First-principles data

Within r²SCAN+rVV10, one Ca atom on free-standing monolayer h-BN with a 21.8° tilt boundary of pentagons and heptagons, with B-B bonds (remark: this method missed its lab check) is found to have a binding energy (at its deepest site, against the free atom, positive if bound) of 0.75 eV, an energy relative to the free atom (at the transition state for passing through) of 4.37 eV, an energy relative to bulk Ca (at its deepest site) of 1.49 eV, an energy relative to bulk Ca (at the transition state for passing through) of 6.61 eV, an energy relative to an adatom on the pristine sheet (at its deepest site) of -0.55 eV and an energy relative to an adatom on the pristine sheet (at the transition state for passing through) of 4.57 eV. Within r²SCAN ΔSCF on r²SCAN+rVV10 geometries, a Zr atom (in C11H24N3Zr; bonded to 3 N and 5 C, and to O of the surface) of reacted ZrCp(NMe2)3 (turned into C11H24N3Zr (with H from the slab, on Ga and O)) on amorphous InGaZnO4 with 6.9 OH per nm² (coverage 0.86 per nm²) (remark: not checked against measurements; one small patch, and a learned potential made the glass; the surface is metastable, as it has a lower form; other products may be lower; less sure for a transition metal in a compound) is found to have a core-level Zr 3d5/2 binding-energy shift (relative to Zr bonded to 3 N and 5 C in gaseous ZrCp(NMe2)3) of 1.05 eV, an initial-state part of the Zr 3d5/2 shift (relative to Zr bonded to 3 N and 5 C in gaseous ZrCp(NMe2)3) of 1.88 eV and a final-state (screening) part of the Zr 3d5/2 shift (relative to Zr bonded to 3 N and 5 C in gaseous ZrCp(NMe2)3) of -0.83 eV. Within r²SCAN+rVV10, the ligand transfer F* + Si(CH3)4 → CH3* + SiF(CH3)3, which hands CH3 to a top Hf atom (originally bonded to 5 F and 3 O) on fluorinated monoclinic HfO₂(1̄11) surface at a F coverage of 18.3 nm⁻² (1.31 nm² cell) (remark: not checked against measurements; other bonds change too; the starting site has a lower form; the surface is metastable, as it has a lower form) is found to have a reaction energy (from the separated reactants to the adsorbed products, before desorption) of 0.28 eV. C at an interstitial site of the asymmetric 104° (2 3̄ 5)/(1̄ 0 1̄) grain boundary in NiSi with the MnP structure (site ranked 1 of 147 from the most stable by a learned potential, 0.79 solute atoms per nm²) was studied in PBEsol + Landauer transport (remark: the same calculation in r2SCAN missed its lab check on pure metals' clean boundaries; may depend on the cell's size; may not be converged), where its specific resistance added to the clean boundary's equals 0.010 fΩ m², its specific resistance equals 1.86 fΩ m², its mean electron reflection probability (incident from the (2 -3 5) grain) equals 51.2 %, its mean electron reflection probability (incident from the (-1 0 -1) grain) equals 54.9 % and its Landauer conductance per area equals 0.2848 ×10¹⁵ S/m². the fcc Cu(001) / Al-terminated θ-CuAl2(001) junction (listed from the bottom up, matched at 29:5 surface cells, strained by up to 0.7%, each crystal's close-packed rows turned from the last one's by 3°) was studied in LAK + Landauer transport (remark: the same calculation in r2SCAN missed its lab check on sharp joins of pure metals; an idealized interface), where its specific resistance equals 1.00 fΩ m², its mean electron reflection probability (incident from the lower Cu) equals 53.1 %, its mean electron reflection probability (incident from the upper CuAl2) equals 51.1 % and its Landauer conductance per area equals 0.5196 ×10¹⁵ S/m². The extrinsic-type stacking fault on the (0001) plane of GaAs (gallium(III) arsenide) (space group P6₃mc) was studied in PBEsol on r²SCAN geometries, where its step in an electron's potential energy across the fault (going towards the cation face) equals 0.003 eV. a single Mo adatom on Cu(100) with Pt in a quarter of its top layer was studied in transition-state theory on r²SCAN+rVV10 (remark: not checked against measurements; functionals disagree on its spin; the added element's arrangement is assumed), where its rate per path of hopping in the easiest direction (25 °C) equals 5000 s⁻¹, its rate per path of hopping in the easiest direction (100 °C) equals 290000 s⁻¹, its rate per path of hopping in the easiest direction (250 °C) equals 2.9e+07 s⁻¹ and its rate per path of hopping in the easiest direction (400 °C) equals 3.8e+08 s⁻¹. Within ωB97X-D3(BJ), the product complex of the gas-phase silylation Hf(N(CH3)2)4 + SiH4 → Hf(N(CH3)2)3(SiH3) + HN(CH3)2 (singlet) is found to have a Hf-N distance (bond that the reaction breaks) of 2.48 Å, a Hf-N Mayer bond order (bond that the reaction breaks) of 0.30, a H-Si distance (bond that the reaction breaks) of 3.16 Å, a H-Si Mayer bond order (bond that the reaction breaks) of 0.00, a Hf-Si distance (bond that the reaction forms) of 2.76 Å and a Hf-Si Mayer bond order (bond that the reaction forms) of 0.88. The etch step *RhF + *F → RhF2(g) (the Rh is an adatom, and takes F from the terrace) on Rh(111) with 9.1×10¹⁴ F/cm² on its terrace (0.99 nm² cell) was studied in r²SCAN+rVV10 (remark: not checked against measurements; another form of the site takes a further ligand with no barrier; its electronic state is in doubt; r2SCAN+rVV10's magnetism here may be an artefact), where its reaction energy (to the adsorbed product in its lowest form found) equals -1.31 eV. the gas-phase dissociative electron attachment e⁻ + Ir(CO) → Ir⁻ + CO was studied in PBE0-D3(BJ)//ωB97X-D3(BJ) (remark: not checked against measurements), where its thermochemical threshold energy at 0 K equals 1.41 eV. Within scalar-relativistic ωB97M-V, the Ca–Ca pair (neutral atoms, isolated) (lowest electronic state found, relative to the separate atoms) (remark: not checked against measurements) is found to have an interaction energy (1.8 Å apart) of 7.592 eV, an interaction energy (2 Å apart) of 4.794 eV, an interaction energy (2.2 Å apart) of 3.442 eV, an interaction energy (2.4 Å apart) of 2.730 eV, an interaction energy (2.6 Å apart) of 2.120 eV and an interaction energy (2.8 Å apart) of 1.606 eV. Within r²SCAN+rVV10, hydroxylated rutile SnO2(110), with 4.7 terminal OH and 4.7 bridging OH per nm², after adsorbing 3.1 HF per nm² (1.29 nm² cell) (remark: sensitive to the slab's thickness) is found to have a shift of the vacuum level from the unmodified surface (against the potential deep in the slab) of -0.09 eV. Within r²SCAN with semicore states, the 12 Ga atoms in amorphous In-Ga-Zn oxide (In:Ga:Zn = 1:1:4) (defect-free, quenched sample 1) (remark: such values missed their lab check; a learned potential made the glass) is found to have a mean size of the quadrupole coupling C_Q of ⁷¹Ga (over all) of 17.0 MHz and a mean size of the quadrupole coupling C_Q of ⁷¹Ga (over the 11 bonded to 4 O) of 16.4 MHz. An O atom (bonded to O, and to Ti of the surface) of intact adsorbed O2 on bare C54-TiSi2(001) (coverage 0.64 per nm²) was studied in r²SCAN+rVV10 (remark: the thin slab distorts; the surface is metastable, as it has a lower form; at best metastable, as a reacted form is lower), where its bond length O-O equals 1.45 Å, its bond length O-Ti (to the surface) equals 1.89 Å and its height above the adsorbate-free surface's top heavy atom equals 1.6 Å. Within DFT (PBEsol), the close-packed B-type step (triangular microfacet) on the (111) surface of CoSi₂ (cobalt disilicide) (fluorite structure, unreconstructed, terrace ending in a whole Si-Co-Si layer, one layer high, from the vicinal (331) surface with terraces 7.6 Å wide, third lowest-energy edge termination in PBEsol at midway chemical potentials, whose least coordinated atom is Co with 4 neighbours, with 1 fewer Si atom per period than the crystal and its terraces would have, for the Co atom with 6 neighbours within 2.76 Å) is found to have an outward displacement from the bulk site (normal to the vicinal surface) of 0.05 Å, a mean change in its bond lengths from the bulk of 0.2 % and a centre of its occupied d states (relative to the Fermi level) of -1.96 eV. The reaction MoO2Cl* + H2 → MoHO2* + HCl on amorphous TiO₂ with 4.1 OH per nm², carrying the product of O-H* + MoO₂Cl₂ → O-MoO₂Cl* + HCl (1.46 nm² cell, gas at 10 Pa) was studied in transition-state theory on HSE06-D3(BJ)//r²SCAN+rVV10 (remark: not checked against measurements; one patch of a glass that a learned potential made; the precursor's own reaction is doubtful), where its log10 of the net rate per site in s⁻¹, ignoring competing reactions (150 °C) equals -13.6, its log10 of the net rate per site in s⁻¹, ignoring competing reactions (250 °C) equals -10.6, its log10 of the net rate per site in s⁻¹, ignoring competing reactions (350 °C) equals -8.5 and its log10 of the net rate per site in s⁻¹, ignoring competing reactions (450 °C) equals -7.0.